DFT results

Crystal; Case; Theory; ²⁷Al quadrupolar coupling constant [MHz]; Voronoi spin population of the atom [electrons]
alpha-Al2O3; La-for-Al substitution neighboring a C-for-O substitution, charge -1, spin 1/2, about C1 symmetry, nucleus: Al with 5 O at 1.88 to 2.06 Å and 1 C at 1.89 Å, 1.89 Å from the atom with the most spin; DD-PBE0 on HSE06 geometries; -16.0; 0.011
wurtzite AlN; Y-for-Al substitution neighboring a Si-for-Al substitution, charge 0, spin 1/2, about C1 symmetry, nucleus: Al with 4 N at 1.88 to 1.90 Å, 5.28 Å from the atom with the most spin; r2SCAN on HSE06 geometries; 2.09; 0.008